When an O atom (bonded to Mo, and to Ge of the surface) of intact adsorbed MoO2Cl2 on clean Ge(100)-p(2×2) surface with asymmetric dimers (surface coverage 0.78 nm⁻²) is calculated with r2SCAN ΔSCF on r2SCAN+rVV10 geometries (remark: not checked against measurements), the initial-state contribution to the oxygen 1s chemical shift from oxygen bonded to molybdenum in MoO<sub>2</sub>Cl<sub>2</sub> vapour is -0.20 eV.